crystal & symmetry & case & functional & remark & electron effective mass [electron masses] \\
\hline
ordered InP$_{0.8}$As$_{0.2}$ & I$\bar{4}$ & - & HLE16 & - & 0.08 \\
Cs$_{3}$Li$_{2}$RbSb$_{2}$ & Pm & - & r2SCAN & - & 0.22 \\
Al$_{2}$AsN & Cm & - & PBEsol & - & 0.19 \\
BiSbSe3 & Pmn21 & sheet, 3 layers & HSEsol & - & 0.24 \\
ordered GaTe$_{0.5}$Se$_{0.5}$ & Pnma & 2D sheet, 1 layer & HISS+SOC & - & 0.20 \\
Nb$_{3}$O$_{14}$SbSr$_{4}$ & Cm & - & SOGGA11 & - & 1.56 \\
CuF$_{4}$Pb & C2/m & - & r2SCAN & - & 2.07 \\
Br$_{6}$CsMn$_{2}$Rb & P$\bar{6}$m2 & - & rSCAN & not the ground state & 1.41 \\
BeS$_{3}$Te$_{2}$Zn$_{4}$ & R3m & - & HSE12s & - & 0.21 \\
As$_{3}$CsK & Fmmm & - & HSE06 & doubtful & 0.51 \\
AgInMgSSe$_{2}$ & Cm & - & r2SCAN & - & 0.15 \\
ordered AlP$_{0.4}$Sb$_{0.6}$ & I$\bar{4}$m2 & - & HSE06 & - & 0.24 \\
As$_{4}$BeGe$_{2}$Zn & I$\bar{4}$ & - & r2SCAN+D3(BJ)-ATM & - & 0.21 \\
Cd$_{2}$Mg$_{3}$Se$_{3}$Te$_{3}$Zn & Cm & - & HSE06 & - & 0.16 \\
Bi$_{2}$BrClO$_{8}$Sb$_{4}$ & I4/mmm & - & TPSS & - & 0.28 \\
BiCdClS$_{2}$ & C2/m & - & r2SCAN+D3(BJ) & - & 0.38 \\
GePb$_{4}$Te$_{5}$ & I4 & - & PBEsol & - & 0.20 \\
Br$_{6}$CsLiTe & P312 & - & BLYP+D3(BJ) & - & 1.83 \\
Cu4LaSb3O4S2Se2 & I4mm & - & vdW-DF-cx & doubtful: the gap is so narrow that the bands may be inverted & 0.17 \\
Cd2ZnWO6 & P21/c & - & HLE16 & - & 1.12 \\
BrPoRh & C2/m & - & optB88-vdW & - & 0.34 \\
ClSSc & Pmmn & 2D sheet, 1 layer & TPSS & doubtful & 0.99 \\
AsB$_{5}$P$_{2}$Sb$_{2}$ & C2 & - & HSE06 & doubtful & 0.29 \\
FI$_{2}$La & P6$_{3}$/mmc & - & r2SCAN+D3(BJ) & - & 1.26 \\